First-principles data

| Crystal | Space group | Case | Theory | Remark | Electron affinity χ [eV] |
|---|---|---|---|---|---|
| orthorhombic P3 Tc1 | Pnma | (010) surface plane, 4.6 Å film | r2SCAN | - | 4.3 |
| Pb5Se2Te3 | R-3m | (11-20) surface, 4.5 Å film | PBEsol | - | 3.5 |
| monoclinic Se1 Te2 Zn3 | Cc | (010) surface plane, 18.8 Å film | PBEsol | - | 3.8 |
| bismuth selenobromide (BiSeBr) | - | neutral bromine-site vacancy in a sheet, 36-atom cell | PBEsol | doubtful | 5.0 |
| Ca4PbTe5 | I4/mmm | (100) surface, 9.0 Å film | r²SCAN+rVV10 | - | 3.2 |
| rhombohedral In1 S1 Sb1 Sn1 | R3m | (11-20) surface plane, 4.8 Å film | LDA | - | 4.0 |
| monoclinic sodium nickel oxide (NaNiO2) | P21/c | (010) surface plane, 13.5 Å film | HSE06 | - | 3.0 |
| Ga2AlBAs4 | R3m | (11-20) surface, 5.8 Å film | r²SCAN+D4 | - | 4.5 |